Calculated properties

Within RPBE, adsorbed Zn cluster of size n = 5 on W(110) (lowest total energy among the structures sampled, no cluster-surface reaction) (remark: the same calculation in r2SCAN+rVV10 missed its lab check) is found to have an energy released per atom when isolated adatoms aggregate into the cluster (positive if exothermic) of 0.13 eV, a reaction energy for cluster(N) → cluster(N−1) + isolated adatom, all adsorbed of 0.24 eV, an excess energy per atom relative to the bulk metal of -0.52 eV, a per-atom atomization energy of the supported cluster, to free atoms and the bare surface of 1.26 eV and an energy required to break up into separate 3- and 2-atom clusters on the surface of 0.35 eV.
Within GGA-PBEsol, adsorbed Pt cluster of size n = 6 on Al(111) (lowest total energy among the structures sampled, no cluster-surface reaction) (remark: the same calculation in r2SCAN+rVV10 missed its lab check; a larger cell may hold a lower, longer shape; rests on an intact structure that is metastable against reacting with the surface; a cluster reacted with the surface in this method) is found to have an energy released per atom when isolated adatoms aggregate into the cluster (positive if exothermic) of 0.16 eV, a reaction energy for cluster(N) → cluster(N−1) + isolated adatom, all adsorbed of 0.02 eV, an excess energy per atom relative to the bulk metal of -0.47 eV and an energy required to break up into separate 3- and 3-atom clusters on the surface of -0.34 eV.
adsorbed Pt cluster of size n = 6 on Ru(0001) (lowest total energy among the structures sampled, no cluster-surface reaction) was studied in RPBE (remark: the same calculation in r2SCAN+rVV10 missed its lab check; a larger cell may hold a lower, longer shape), where its energy released per atom when isolated adatoms aggregate into the cluster (positive if exothermic) equals 0.28 eV, its reaction energy for cluster(N) → cluster(N−1) + isolated adatom, all adsorbed equals 0.68 eV, its excess energy per atom relative to the bulk metal equals -0.09 eV, its per-atom atomization energy of the supported cluster, to free atoms and the bare surface equals 4.92 eV, its energy required to break up into separate 4- and 2-atom clusters on the surface equals 0.88 eV and its energy required to break up into separate 3- and 3-atom clusters on the surface equals 0.51 eV.
Within GGA-PBEsol, cobalt cluster (n = 4) on a bare GaN(10-10) substrate (lowest total energy among the structures sampled, no cluster-surface reaction) (remark: the same calculation in r2SCAN+rVV10 missed its lab check; the flat form isn't level) is found to have an energy released per atom when isolated adatoms aggregate into the cluster (positive if exothermic) of 1.28 eV, a reaction energy for cluster(N) → cluster(N−1) + isolated adatom, all adsorbed of 1.47 eV, an excess energy per atom relative to the bulk metal of 1.71 eV, a per-atom atomization energy of the supported cluster, to free atoms and the bare surface of 4.11 eV and an energy required to break up into separate 2- and 2-atom clusters on the surface of 0.95 eV.
Within GGA-PBEsol, a 4-atom W cluster on α-cristobalite SiO2(101) with 4.9 F per nm² (lowest form found, unreacted with the surface) (remark: the same calculation in r2SCAN+rVV10 missed its lab check; a much lower form may have been missed; rests on an intact structure that is metastable against reacting with the surface; a cluster reacted with the surface in this method) is found to have an energy released per atom when isolated adatoms aggregate into the cluster (positive if exothermic) of 4.59 eV, a reaction energy for cluster(N) → cluster(N−1) + isolated adatom, all adsorbed of 6.23 eV, an excess energy per atom relative to the bulk metal of 4.47 eV, a per-atom atomization energy of the supported cluster, to free atoms and the bare surface of 4.67 eV and an energy required to break up into separate 2- and 2-atom clusters on the surface of 5.64 eV.
Ag_4 cluster on the clean Ti-terminated TiN(111) surface (lowest total energy among the structures sampled, no cluster-surface reaction) was studied in r²SCAN+rVV10 (remark: this method missed its lab check; a larger cell may hold a lower, longer shape; the program warned about an electronic state; the slab's magnetism may be an artefact), where its energy released per atom when isolated adatoms aggregate into the cluster (positive if exothermic) equals 0.16 eV, its reaction energy for cluster(N) → cluster(N−1) + isolated adatom, all adsorbed equals 0.19 eV, its excess energy per atom relative to the bulk metal equals -0.21 eV, its per-atom atomization energy of the supported cluster, to free atoms and the bare surface equals 3.39 eV and its energy required to break up into separate 2- and 2-atom clusters on the surface equals 0.31 eV.
Au_2 on clean monoclinic HfO2(-111) (lowest total energy among the structures sampled, no cluster-surface reaction) was studied in HSE06+D3(BJ)//r²SCAN+rVV10 (remark: the same calculation in r2SCAN+rVV10 missed its lab check), where its energy released per atom when isolated adatoms aggregate into the cluster (positive if exothermic) equals 1.10 eV, its reaction energy for cluster(N) → cluster(N−1) + isolated adatom, all adsorbed equals 2.20 eV and its per-atom atomization energy of the supported cluster, to free atoms and the bare surface equals 2.28 eV.
Mo4 cluster on freestanding monolayer MoS2 with one in 16 top S atoms missing (lowest total energy among the structures sampled, no cluster-surface reaction) was studied in HSE06+D3(BJ)//r²SCAN+rVV10 (remark: the same calculation in r2SCAN+rVV10 missed its lab check; each separated part has a vacancy of its own; rests on an intact structure that is metastable against reacting with the surface), where its energy released per atom when isolated adatoms aggregate into the cluster (positive if exothermic) equals -0.48 eV and its energy required to break up into separate 2- and 2-atom clusters on the surface equals -0.72 eV.
a 3-atom Al cluster on Ta(110) (lowest form found, unreacted with the surface) was studied in RPBE (remark: the same calculation in r2SCAN+rVV10 missed its lab check), where its energy released per atom when isolated adatoms aggregate into the cluster (positive if exothermic) equals 0.23 eV, its reaction energy for cluster(N) → cluster(N−1) + isolated adatom, all adsorbed equals 0.37 eV, its excess energy per atom relative to the bulk metal equals -0.37 eV and its per-atom atomization energy of the supported cluster, to free atoms and the bare surface equals 3.53 eV.
Within r²SCAN+rVV10, a 2-atom Rh cluster on Si(100)-(2×1), with one OH and one H on each dimer, and every OH on the same side of the row (lowest form found, including any reaction with the surface) (remark: this method missed its lab check; may include a change of the surface itself; an atom lies within the surface; it reacts with the surface, and a lower structure may well be missing) is found to have an energy released per atom when isolated adatoms aggregate into the cluster (positive if exothermic) of 0.18 eV.
Within GGA-PBEsol, adsorbed Rh cluster of size n = 3 on Cu(111) (lowest total energy among the structures sampled, no cluster-surface reaction) (remark: the same calculation in r2SCAN+rVV10 missed its lab check) is found to have an energy released per atom when isolated adatoms aggregate into the cluster (positive if exothermic) of 0.83 eV, a reaction energy for cluster(N) → cluster(N−1) + isolated adatom, all adsorbed of 1.45 eV, an excess energy per atom relative to the bulk metal of 1.67 eV and a per-atom atomization energy of the supported cluster, to free atoms and the bare surface of 5.01 eV.
Within GGA-PBEsol, Cu5 on θ-TaN(0001) terminated by a full NH layer in place of the next N (lowest total energy among the structures sampled, no cluster-surface reaction) (remark: the same calculation in r2SCAN+rVV10 missed its lab check; an idealized termination) is found to have an energy released per atom when isolated adatoms aggregate into the cluster (positive if exothermic) of 0.44 eV, a reaction energy for cluster(N) → cluster(N−1) + isolated adatom, all adsorbed of 0.68 eV, an excess energy per atom relative to the bulk metal of 1.62 eV, a per-atom atomization energy of the supported cluster, to free atoms and the bare surface of 2.46 eV and an energy required to break up into separate 3- and 2-atom clusters on the surface of 1.21 eV.
a 6-atom Ir cluster on Ti(0001) (lowest form found, unreacted with the surface) was studied in GGA-PBEsol (remark: the same calculation in r2SCAN+rVV10 missed its lab check; includes a change of the slab's own moment; the program warned about an electronic state; the slab's magnetism may be an artefact), where its energy released per atom when isolated adatoms aggregate into the cluster (positive if exothermic) equals -0.06 eV.
aluminum cluster (n = 2) on a bare MgO(100) substrate (lowest total energy among the structures sampled, no cluster-surface reaction) was studied in GGA-PBEsol (remark: the same calculation in r2SCAN+rVV10 missed its lab check), where its energy released per atom when isolated adatoms aggregate into the cluster (positive if exothermic) equals 0.69 eV, its reaction energy for cluster(N) → cluster(N−1) + isolated adatom, all adsorbed equals 1.39 eV, its excess energy per atom relative to the bulk metal equals 1.71 eV and its per-atom atomization energy of the supported cluster, to free atoms and the bare surface equals 2.10 eV.
adsorbed Co cluster of size n = 2 on Pt(111) (lowest total energy among the structures sampled, no cluster-surface reaction) was studied in r²SCAN+rVV10 (remark: this method missed its lab check; includes a change of the slab's own moment; the program warned about an electronic state), where its energy released per atom when isolated adatoms aggregate into the cluster (positive if exothermic) equals 0.00 eV, its reaction energy for cluster(N) → cluster(N−1) + isolated adatom, all adsorbed equals 0.01 eV and its per-atom atomization energy of the supported cluster, to free atoms and the bare surface equals 4.16 eV.
an adsorbed copper cluster of 5 atoms on single-layer WSe2 (lowest total energy among the structures sampled, no cluster-surface reaction) was studied in r²SCAN+rVV10 (remark: this method missed its lab check), where its energy released per atom when isolated adatoms aggregate into the cluster (positive if exothermic) equals 1.06 eV, its reaction energy for cluster(N) → cluster(N−1) + isolated adatom, all adsorbed equals 1.62 eV, its excess energy per atom relative to the bulk metal equals 1.76 eV, its per-atom atomization energy of the supported cluster, to free atoms and the bare surface equals 2.38 eV and its energy required to break up into separate 3- and 2-atom clusters on the surface equals 2.05 eV.
a 2-atom Cu cluster on fluorinated α-Al2O3(0001), with 15.3 bridging F per nm² (lowest form found, unreacted with the surface) was studied in rev-vdW-DF2 (remark: the same calculation in r2SCAN+rVV10 missed its lab check), where its energy released per atom when isolated adatoms aggregate into the cluster (positive if exothermic) equals 1.12 eV, its reaction energy for cluster(N) → cluster(N−1) + isolated adatom, all adsorbed equals 2.23 eV, its excess energy per atom relative to the bulk metal equals 2.38 eV and its per-atom atomization energy of the supported cluster, to free atoms and the bare surface equals 1.22 eV.
a 4-atom Ni cluster on bare AlN(10-10) (lowest form found, unreacted with the surface) was studied in r²SCAN+rVV10 (remark: this method missed its lab check; the flat form isn't level), where its energy released per atom when isolated adatoms aggregate into the cluster (positive if exothermic) equals 0.74 eV, its reaction energy for cluster(N) → cluster(N−1) + isolated adatom, all adsorbed equals 0.85 eV, its excess energy per atom relative to the bulk metal equals 1.27 eV, its per-atom atomization energy of the supported cluster, to free atoms and the bare surface equals 3.58 eV and its energy required to break up into separate 2- and 2-atom clusters on the surface equals 0.52 eV.